crystal  space group  system  functional  result
Ti<sub>6</sub>CuP<sub>2</sub>  #189  -  TM  electronic density of states near the Fermi level (within about 0.2 eV) 0.796 states/eV per atom
WAl<sub>5</sub>  #155  -1% biaxial strain in the (10-10) plane  r2SCAN  electronic density of states near the Fermi level (within about 0.2 eV) 0.245 states/eV per atom; energy relative to the unstrained structure 2.936 meV/atom; half-trace of the in-plane stress tensor (compression negative) -3.144 GPa
FePd3Ni4  I4/mmm  -  PBEsol  electronic density of states near the Fermi level (within about 0.2 eV) 0.979 states/eV per atom; spin polarisation near the Fermi level -61.27 %; polycrystalline shear modulus in the Voigt-Reuss-Hill approximation 91.67 GPa; E<sub>VRH</sub> 240.4 GPa; elastic tensor component C<sub>11</sub> 295.5 GPa; elastic tensor component C<sub>12</sub> 169.2 GPa
NbMo2Pt2Al4  C222  at 4 GPa  PBEsol  electronic density of states near the Fermi level (within about 0.2 eV) 0.793 states/eV per atom
TiCu<sub>6</sub>Al  #25  -  LDA  electronic density of states near the Fermi level (within about 0.2 eV) 0.469 states/eV per atom
cubic BaFeO<sub>3</sub>  -  -1.2% uniaxial strain along [001]  TPSS  electronic density of states near the Fermi level (within about 0.2 eV) 0.231 states/eV per atom; spin polarisation near the Fermi level -16.65 %; maximum atom-resolved spin moment 2.924 Bohr magnetons
Co<sub>6</sub>BSn<sub>2</sub>  #189  on the lattice of Co6BGe2  vdW-DF-cx  electronic density of states near the Fermi level (within about 0.2 eV) 1.096 states/eV per atom; spin polarisation near the Fermi level -40.11 %; maximum atom-resolved spin moment 0.814 Bohr magnetons
WPd<sub>2</sub>Au  #166  -  r2SCAN  electronic density of states near the Fermi level (within about 0.2 eV) 0.773 states/eV per atom; Fermi-surface average of v<sub>F</sub> 4.903 10⁵ m/s
Co<sub>2</sub>S<sub>3</sub>  #167  -  r2SCAN  electronic density of states near the Fermi level (within about 0.2 eV) 0.174 states/eV per atom
VSCl  C2/m  -  LDA  electronic density of states near the Fermi level (within about 0.2 eV) 0.683 states/eV per atom
TiRe2S4Se2  P3m1  -  vdW-DF3-opt2  electronic density of states near the Fermi level (within about 0.2 eV) 0.587 states/eV per atom
CrSi  #14  -1% uniaxial strain along [100]  r2SCAN  electronic density of states near the Fermi level (within about 0.2 eV) 0.606 states/eV per atom; energy relative to the unstrained structure 1.366 meV/atom; axial stress under uniaxial loading (tensile positive) -3.888 GPa
InGaCuO<sub>4</sub>  #160  -  r2SCAN  electronic density of states near the Fermi level (within about 0.2 eV) 0.141 states/eV per atom; spin polarisation near the Fermi level -93.81 %; maximum atom-resolved spin moment 0.694 Bohr magnetons
CaAuHg<sub>3</sub>  #107  -  r2SCAN  electronic density of states near the Fermi level (within about 0.2 eV) 0.421 states/eV per atom; elastic tensor component C<sub>11</sub> 45.80 GPa; elastic tensor component C<sub>12</sub> 53.58 GPa; elastic tensor component C<sub>13</sub> 43.23 GPa; elastic tensor component C<sub>33</sub> 77.72 GPa; elastic tensor component C<sub>44</sub> 9.48 GPa
Ag<sub>4</sub>CuNiSn<sub>2</sub>  #6  -  LAK  electronic density of states near the Fermi level (within about 0.2 eV) 0.331 states/eV per atom
Ni3Pt4Cu  P4/mmm  -  vdW-DF-cx  electronic density of states near the Fermi level (within about 0.2 eV) 1.360 states/eV per atom; spin polarisation near the Fermi level -42.43 %; maximum atom-resolved spin moment 0.721 Bohr magnetons